compound, symmetry, method, result
Ag₂Al₂SeS₃, C2, HSE06, mean Se–neighbor distance (4 nearest neighbors) 2.531 Å; mean S–neighbor distance (4 nearest neighbors) 2.423 Å
Cd5ZnSeS3Te2, Cm, HSE06, mean Se–neighbor distance (4 nearest neighbors) 2.668 Å; mean S–neighbor distance (4 nearest neighbors) 2.557 Å
SiSe2F5, C2/m, r2SCAN+D3(BJ), mean Se–neighbor distance (4 nearest neighbors) 2.519 Å
LiCuGa2Se2S2, C2, HSE06, mean Se–neighbor distance (4 nearest neighbors) 2.447 Å; mean S–neighbor distance (4 nearest neighbors) 2.327 Å